Calculated properties

Calculations on a neutral N atom on Si's site in Si(001)-(2×1):H (2.36 nm² surface cell) with r2SCAN+rVV10 yield a Hirshfeld charge of the N atom (in the ninth atomic layer) of -0.32 e and a Hirshfeld charge of the N atom (in the top atomic layer, without that site's H) of -0.33 e.